DFT results

Q: What does PBEsol give for the tetragonal P42/nmc phase of ZrO2 with Y (6.25% of cation sites) and Gd (6.25% of cation sites), charge-balanced by vacancies on 3.12% of the O sublattice (cell and ions relaxed to zero stress, single Zr28Y2Gd2O62 SQS cell) (remark: the same calculation in r2SCAN+rVV10 missed its lab check; a more distorted form of the stress-free polar phase is lower)?
A: The energy relative to the polar Pca21 phase is -51.2 meV per formula unit.

Q: What does HSE06 on r²SCAN+rVV10 geometries give for the 2H polytype of MoSe2 (P63/mmc) with arsenic replacing 6.25% of the selenium (2.0×10²¹ dopant atoms per cm³) (bulk layered structure, periodically repeated neutral impurities, r2SCAN+rVV10 lattice of the pure host, spin-orbit coupling not included) (remark: not checked against measurements; the sampled k-points may miss some valleys)?
A: The Fermi level below the valence band edge (undoped host with as many holes in jellium) is 0.482 eV.

Task: estimate the rev-vdW-DF2 result for pseudomorphic Zr/Ta(100) (remark: the same calculation in r2SCAN+rVV10 missed its lab check on wetting).
Answer: energy per atom to add monolayer 1 from the unstrained bulk metal (negative if it wets) -0.76 eV, energy per atom to add monolayer 2 from the unstrained bulk metal 0.27 eV, energy per atom to add monolayer 3 from the unstrained bulk metal 0.01 eV, change in surface energy from the first monolayer, against the bulk metal -1.12 J/m², binding energy per atom of the first monolayer against free atoms (positive if bound) 7.12 eV and energy per atom to bury the first monolayer under the substrate's top layer 1.36 eV

Task: estimate the harmonic transition-state theory on optB88-vdW//rev-vdW-DF2 result for the SiCl(a) → Cl(a) + Si(a) dissociation step on the Mo(111) facet (remark: the same calculation in rev-vdW-DF2 missed its lab check on barriers; no saddle was found on the path).
Answer: log10 of the forward rate constant in s⁻¹ (200 °C) 13.0, log10 of the forward rate constant in s⁻¹ (300 °C) 13.1, log10 of the forward rate constant in s⁻¹ (400 °C) 13.1 and log10 of the backward rate constant in s⁻¹ (300 °C, per site at unit coverages) 2.0

Task: estimate the r²SCAN+rVV10//rev-vdW-DF2 result for dissociation of adsorbed SiH3N(CH3)2 into adsorbed SiH2N(CH3)2 and an adsorbed H atom on Si-terminated PtSi(011) (axes b < a < c) (remark: not checked against measurements).
Answer: reaction energy (each species adsorbed separately) -1.25 eV

Task: estimate the rev-vdW-DF2 result for W adatom on free-standing monolayer 2H-WTe2 (remark: the same atoms are lower as another defect; not checked against measurements).
Answer: binding energy of the free neutral atom to the sheet (positive if bound) 1.48 eV

Q: What does r²SCAN+rVV10//rev-vdW-DF2 give for SiF2N(CH3)2* → SiFN(CH3)2* + F* on the Si-terminated Mo3Si(110) surface (remark: the same calculation in rev-vdW-DF2 missed its lab check)?
A: The activation barrier from the adsorbed reactant is 0.84 eV.

Task: estimate the ωB97M-V//ωB97X-D3(BJ) result for the fragmentation of gas-phase FeCl2(CO)2⁺ to CO⁺ and neutral FeCl2(CO) (remark: not checked against measurements; a ground state's spin is unsure).
Answer: dissociation energy at 0 K 5.55 eV

Q: What does optB88-vdW//rev-vdW-DF2 give for SiH3CH2CHCH2(ads) → CH2CHCH2(ads) + SiH3(ads) on δ-Ni2Si(100) with Ni termination, axes b < a < c (remark: not checked against measurements)?
A: The reaction energy (each species adsorbed separately) is -0.08 eV.

Task: estimate the HSE06 on r²SCAN geometries result for cleavage along a (100) plane doped with P at Si sites in Si in Fd-3m (Γ_P = 1.69 nm⁻² (1 per 4 primitive 2D cells), cell charge q = 0, cleaved between atomic planes spaced by 1.36 Å) (remark: not checked against measurements).
Answer: change in the relaxed work of separation per P atom (its segregation energy from the crystal to the new surface, negative if it embrittles) -1.52 eV, relative change in the relaxed work of separation (from the pure crystal's) -14.3 % and relaxed work of separation (both faces together) 2.46 J/m²

Task: estimate the harmonic transition-state theory on RPBE//rev-vdW-DF2 result for the reaction CCHCH(O)CH2CC* → CCCH2CH(O)CC* + H* on W(110).
Answer: log10 of the forward rate constant in s⁻¹ (200 °C) 6.0, log10 of the forward rate constant in s⁻¹ (300 °C) 7.4, log10 of the forward rate constant in s⁻¹ (400 °C) 8.3 and log10 of the backward rate constant in s⁻¹ (300 °C, per site at unit coverages) 5.1

Q: What does r2SCAN give for an In atom (bonded to 6 O; 3.70 Å from the defect) at interstitial H (charge -1; as H on metal; nearest metals Zn at 1.6 Å, In at 2.0 Å, Zn at 2.3 Å, Zn at 2.8 Å and In at 3.3 Å) in amorphous In-Zn oxide (In:Zn = 1:2) (remark: not checked against measurements; a learned potential made the glass; usually not the lowest form at this charge; without the cell's charged background, about 0.2 eV higher per unit of positive charge; with the core hole its sign may differ)?
A: The initial-state In 1s binding-energy shift (relative to its element's mean in the defect-free film) is -0.08 eV and the initial-state In 1s binding-energy shift (relative to the same atom without the defect) is -0.25 eV.

Task: estimate the HSE06 ΔSCF on r²SCAN geometries result for As_Ga in zinc-blende GaAs (charge +2, atom: Ga with 4 As at 2.43 to 2.51 Å, 4.1 Å from the defect) (remark: such values missed their lab check, which had only other elements; one k-point can split like atoms by about 0.3 eV).
Answer: core-level Ga 2p binding-energy shift (relative to the perfect crystal) 0.53 eV

Q: What does transition-state theory with Eckart tunneling on CCSD(T)//ωB97X-D3(BJ) give for the gas-phase conversion of WF6 to WClF5 via protonolysis by HCl with release of HF (remark: the same calculation in ωB97M-V missed its lab check on rates; part of the path wasn't followed, so the barrier may be higher; its basis overbinds saddles with such heavy atoms, so the barrier is probably too low)?
A: The log10 of the rate constant in cm³ molecule⁻¹ s⁻¹ (100 °C, high-pressure limit) is -28.2, the log10 of the rate constant in cm³ molecule⁻¹ s⁻¹ (200 °C, high-pressure limit) is -24.9, the log10 of the rate constant in cm³ molecule⁻¹ s⁻¹ (300 °C, high-pressure limit) is -22.7 and the log10 of the rate constant in cm³ molecule⁻¹ s⁻¹ (400 °C, high-pressure limit) is -21.2.

Task: estimate the r²SCAN+rVV10 result for single Ni atom on freestanding 1H-WSe2 monolayer with two adjacent Se vacancies in the top Se layer (remark: this method missed its lab check).
Answer: binding energy (at its deepest site, against the free atom, positive if bound) 4.41 eV, energy relative to the free atom (at the transition state for passing through) -1.41 eV, energy relative to bulk Ni (at its deepest site) 0.43 eV, energy relative to bulk Ni (at the transition state for passing through) 3.44 eV, energy relative to an adatom on the pristine sheet (at its deepest site) -1.82 eV and energy relative to an adatom on the pristine sheet (at the transition state for passing through) 1.19 eV

Q: What does RPBE//r²SCAN+rVV10 give for the etch step (*O)2SiF2 + HF(g) + HF(g) → (*O)SiF3 + *OH + HF(g) (HF breaking the Si-O back bond, with a second HF as the proton's relay) on SiO2(0001) (α-quartz) with a surface hydroxyl density of 9.7 nm⁻² in the form of geminal silanols (in-plane supercell area: 1.44 nm2) (remark: r2SCAN+rVV10 missed its lab check on barriers; a higher saddle may lie on the way; the saddle covers only a later part of the step; the saddle covers only part of the step)?
A: The reverse barrier (from the adsorbed products) is 0.69 eV.